Simulation summary

Q: What does HSE06//r²SCAN+rVV10 give for the reaction O(surface) + 1/2 S2(g) → S(surface) + 1/2 O2(g) on initially bare amorphous InGaZnO4, after replacing 7.7 O per nm² by S (1.16 nm² cell) (remark: not checked against measurements; a rebuilt layer, which a real surface needn't reach; one patch of a glass that a learned potential made; the slab may be too thin)?
A: The average reaction energy from zero to this coverage is 0.63 eV.